{"compound": "amorphous indium gallium oxide (In:Ga = 1:2 in atomic ratio) with interstitial hydrogen", "system": "q = -1, hydroxyl with O–Ga = 1.95 Å and O–In = 2.21 Å, next O at 1.82 Å from H", "method": "r2SCAN", "remark": "a learned potential made the glass; this method's wavenumbers just missed their lab check", "O-H stretching frequency in the harmonic approximation [cm^-1]": 3336, "O–H bond distance [Å]": 0.985, "Bader charge of H [e]": 0.60}
{"compound": "hydrogen interstitial in low-density a-InGaZnO4 with a density of 5.53 g cm⁻³", "system": "q = -1, O–H group with O–Ga = 2.09 Å, O–In = 2.32, 2.49 Å, H···O = 1.74 Å to the next O", "method": "r2SCAN", "remark": "a learned potential made the glass; this method's wavenumbers just missed their lab check", "O-H stretching frequency in the harmonic approximation [cm^-1]": 3349, "O–H bond distance [Å]": 0.982, "Bader charge of H [e]": 0.61}
{"compound": "H at an interstitial site in amorphous In-Ga-Zn oxide (In:Ga:Zn = 1:4:1 at. ratio)", "system": "hydrogen forming a hydroxyl on oxygen bound to Ga, In and Zn at 1.89, 2.35 and 2.38 Å, closest other O 2.35 Å from H, charge state +1", "method": "r2SCAN", "remark": "a learned potential made the glass; this method's wavenumbers just missed their lab check", "O-H stretching frequency in the harmonic approximation [cm^-1]": 3692, "O–H bond distance [Å]": 0.970, "Bader charge of H [e]": 0.60}
{"compound": "H at an interstitial site in amorphous In-Ga-Zn oxide (In:Ga:Zn = 1:3:6 at. ratio)", "system": "q = +1, hydroxyl with O–Ga = 1.86 Å and O–Zn = 1.91 Å, next O at 1.65 Å from H", "method": "r2SCAN", "remark": "a learned potential made the glass; this method's wavenumbers just missed their lab check", "O-H stretching frequency in the harmonic approximation [cm^-1]": 2921, "O–H bond distance [Å]": 1.005, "Bader charge of H [e]": 0.63}
{"compound": "amorphous indium zinc oxide (In:Zn = 1:1 in atomic ratio) with interstitial hydrogen", "system": "q = -1, hydroxyl site: O coordinated by In (2.27 Å), In (2.31 Å), In (2.41 Å), next O 2.26 Å away from H", "method": "r2SCAN", "remark": "a learned potential made the glass; this method's wavenumbers just missed their lab check", "O-H stretching frequency in the harmonic approximation [cm^-1]": 3534, "O–H bond distance [Å]": 0.979, "Bader charge of H [e]": 0.59}
{"compound": "interstitial H in amorphous Ga-Zn oxide (Ga:Zn = 1:5)", "system": "charge +1, as a hydroxyl whose O is bonded to Ga at 1.89 Å, Zn at 1.96 Å, with the next O 1.86 Å from H", "method": "r2SCAN", "remark": "a learned potential made the glass; this method's wavenumbers just missed their lab check", "O-H stretching frequency in the harmonic approximation [cm^-1]": 3302, "O–H bond distance [Å]": 0.988, "Bader charge of H [e]": 0.61}
{"compound": "interstitial H in amorphous Ga2O3", "system": "charge -1, as a hydroxyl whose O is bonded to Ga at 1.96 Å, Ga at 2.12 Å, with the next O 2.7 Å from H", "method": "r2SCAN", "remark": "a learned potential made the glass; this method's wavenumbers just missed their lab check", "O-H stretching frequency in the harmonic approximation [cm^-1]": 3742, "O–H bond distance [Å]": 0.967, "Bader charge of H [e]": 0.57}
{"compound": "H at an interstitial site in amorphous In-Ga-Zn oxide (In:Ga:Zn = 3:1:2 at. ratio)", "system": "+1 charge, hydroxyl H on an O linked to In at 2.12, 2.14 Å, next O at 1.8 Å from H", "method": "r2SCAN", "remark": "a learned potential made the glass; this method's wavenumbers just missed their lab check", "O-H stretching frequency in the harmonic approximation [cm^-1]": 3387, "O–H bond distance [Å]": 0.981, "Bader charge of H [e]": 0.61}